DFT results

At the PBEsol on HSE06 geometries level, nitrogen on the gallium site (N_Ga) in gallium(III) nitride (charge -1, spin 1/2, about Cs symmetry, nucleus: Ga with 4 N at 1.92 to 1.99 Å, 2.75 Å from the atom with the most spin, mean of 2 alike) shows a ⁶⁹Ga quadrupole coupling constant of 15.2 MHz and a Voronoi atomic spin population ρ of 0.027 electrons.